Computed values

compound  symmetry  experiment  functional  remark  result
KTlReBr$_{6}$  P$\bar{3}$1c  -  r2SCAN+rVV10  -  sizes of spin moments (with spin-orbit coupling, Re) 1.90 μB
Rh$_{5}$In$_{7}$  I4mm  -  r²SCAN  -  unscreened plasma energy of free electrons 3.20 eV; least unscreened plasma energy over polarisations 2.49 eV; lowest plasmon 12.02 eV; plasmonic quality −ε1/ε2 at 633 nm 0.42; sunlight absorbed by an opaque piece 38 %; daylight through a 10 nm film 29 %
K$_{2}$HgF$_{5}$  C2/c  -  HSE  -  theoretical least direct gap 1.55 eV; theoretical band gap with spin-orbit coupling 1.57 eV
CoPtSe$_{4}$  P2/m  -  r2SCAN+rVV10  -  states at Fermi level with spin-orbit coupling 0.25 per eV per atom
Bi$_{2}$CmO$_{4}$Cl  P4/mmm  -  r²SCAN  -  nearest neighbours (Bi–O) 2.24 Å; nearest neighbours (Cm–O) 2.44 Å; nearest neighbours (Bi–Cl) 3.41 Å
tricalcium tungstate  C2/m  Ca3WO6 (P21/c): formation enthalpy -2930.5 kJ/mol (298 K)  r²SCAN  -  formation energy -3.0 eV per atom
Mg4PtAu2  R-3m  -  r²SCAN  -  states at Fermi level with spin-orbit coupling 0.29 per eV per atom
CaNiSiO4·H2O  Cc  -  r2SCAN+U shifted to the HSE06 gap  -  refractive index at 589 nm (at 49° from c) 1.70; refractive index at 589 nm (along b) 1.71; refractive index at 589 nm (at 39° from a) 1.72
Hf$_{2}$Zn$_{2}$In  P4/mbm  -  r²SCAN  -  field gradient Vzz (Hf) -21.7 ×10²¹ V/m²; field gradient's asymmetry (Hf) 0.45; quadrupole coupling size (Hf) 1769 MHz; highest NQR line (Hf) 371 MHz; field gradient Vzz (Zn) -5.59 ×10²¹ V/m²; field gradient's asymmetry (Zn) 0.98
Na$_{3}$ScCr$_{2}$S$_{6}$  C2/m  -  r²SCAN  -  mean Bader charge (Na) 0.86 e; mean Bader charge (Sc) 1.88 e; mean Bader charge (Cr) 1.44 e; mean Bader charge (S) -1.22 e
Ca2Pt5Si2  P4/mmm  -  r²SCAN  -  shear modulus 61.2 GPa; Young's modulus 161 GPa; Poisson ratio 0.31; density 12 g/cm³; hydrostatic bulk modulus 143 GPa; universal anisotropy index 0.27
Zr4AuZn5  C2/m  -  r²SCAN  -  interband ε2 (3 eV) 13; interband ε2 (5 eV) 8.8
Na$_{2}$PrSmSe$_{4}$  P2/m  -  r2SCAN+rVV10  -  electrons per atom (filled shells, Pr 5d) 1.8; electrons per atom (filled shells, Sm 5d) 1.8; electrons per atom (filled shells, Se 4p) 4.9; band centre from the valence band top (filled shells, Se 4p) -1.48 eV
L21 YPd$_{2}$In  -  -  r²SCAN  -  interband ε2 (0.5 eV) 65; interband ε2 (0.75 eV) 56; interband ε2 (1 eV) 30; interband ε2 (1.25 eV) 14; interband ε2 (1.5 eV) 6.9; interband ε2 (2 eV) 4.1
La$_{3}$PO$_{3}$  C2/m  -  r²SCAN  -  electrons per atom (filled shells, O 2p) 4.7; band centre from the valence band top (filled shells, O 2p) -3.99 eV
TaRuIrZn  F-43m  -  r²SCAN  -  permittivity at 633 nm (ε1) 19; permittivity at 633 nm (ε2) 27
AgZrCl$_{5}$  C2/c  -  r2SCAN+rVV10 shifted to the HSE06 gap  -  refractive index at 589 nm (at 19° from c) 1.97; refractive index at 589 nm (at 41° from a) 2.08; refractive index at 589 nm (along b) 2.10
RaOsF$_{6}$  R$\bar{3}$m  -  r²SCAN  -  sizes of spin moments (with spin-orbit coupling, Os) 0.94 μB; net spin moment (with spin-orbit coupling) 1.86 μB per formula unit
sodium cerate  C2/m  -  r²SCAN  -  mean Bader basin volume (Na) 8.6 Å³; mean Bader basin volume (Ce) 15.9 Å³; mean Bader basin volume (O) 17.4 Å³
Fe$_{2}$P$_{5}$O$_{15}$  Pc  -  r2SCAN+U  -  electrons per atom (filled shells, Fe 3d) 5.8; band centre from the valence band top (filled shells, Fe 3d) -5.52 eV; electrons per atom (filled shells, P 3p) 1.0; band centre from the valence band top (filled shells, P 3p) -7.45 eV; electrons per atom (filled shells, O 2p) 4.8; band centre from the valence band top (filled shells, O 2p) -5.11 eV
La$_{3}$Hg$_{2}$  I4/mmm  -  r²SCAN  -  plasma frequency 3.38 eV; rms Fermi velocity 3.92 ×10⁵ m/s; resistivity times mean free path 18.2 ×10⁻¹⁶ Ω m²; lowest plasma frequency 2.23 eV; highest plasma frequency 3.83 eV; resistivity times mean free path along best axis 14.6 ×10⁻¹⁶ Ω m²
Ti$_{4}$Fe$_{2}$O  Fd$\bar{3}$m  -  r²SCAN  metallic, and in good metals electrons carry most of the heat  bulk over shear modulus 1.50; longitudinal sound speed 7.17 km/s; transverse sound speed 4.26 km/s; mean sound speed 4.72 km/s; Debye temperature 598 K; minimum lattice thermal conductivity 1.6 W/(m K)
Ca$_{3}$Au$_{4}$Zn$_{4}$  Immm  -  r²SCAN  -  colour CIELAB (L*) 89; colour CIELAB (a*) -2; colour CIELAB (b*) 10; colour CIELAB (C*) 10
Tl3Bi2NpSe6  C2/m  -  r2SCAN+rVV10  -  largest spin moment within a sphere 3.72 μB
La$_{3}$Cu$_{4}$Ge$_{4}$  Immm  -  r²SCAN  -  mean interband ε2 from 800 to 2500 nm 26
Y$_{2}$Pd$_{5}$Ga$_{5}$  Pmmm  -  r²SCAN  -  electrons per atom (filled shells, Y 4d) 1.9; band centre from the Fermi level (filled shells, Y 4d) -2.40 eV; electrons per atom (filled shells, Pd 4d) 9.3; band centre from the Fermi level (filled shells, Pd 4d) -3.43 eV; electrons per atom (filled shells, Ga 4s) 1.0; band centre from the Fermi level (filled shells, Ga 4s) -7.09 eV
potassium phosphide  P6$_{3}$/mmc  -  r2SCAN+rVV10 shifted to the HSE06 gap  -  refractive index at long wavelengths 2.45; electronic permittivity 6.01; refractive index at 589 nm 2.92; birefringence at long wavelengths 0.170; birefringence at 589 nm 0.106; onset of direct absorption at 1 per μm 1.02 eV
germanium telluride  Cmcm  -  r2SCAN+rVV10  -  electrons per atom (filled shells, Ge 4s) 1.9; band centre from the valence band top (filled shells, Ge 4s) -7.56 eV; electrons per atom (filled shells, Ge 4p) 2.2; electrons per atom (filled shells, Te 5s) 1.8; band centre from the valence band top (filled shells, Te 5s) -11.39 eV; electrons per atom (filled shells, Te 5p) 4.1
La$_{10}$As$_{3}$Se$_{7}$  C2/m  -  r2SCAN+rVV10  -  formation energy -2.2 eV per atom
PtSn$_{4}$  P4/nbm  -  r²SCAN  -  resistivity times mean free path along worst axis 15.8 ×10⁻¹⁶ Ω m²
Cs$_{4}$Pb$_{3}$Cl$_{10}$  I4/mmm  -  HSE  -  theoretical band gap 3.0 eV
MgNi$_{3}$P$_{2}$  C2/m  -  r²SCAN  -  elastic constant (C46) 2.5 GPa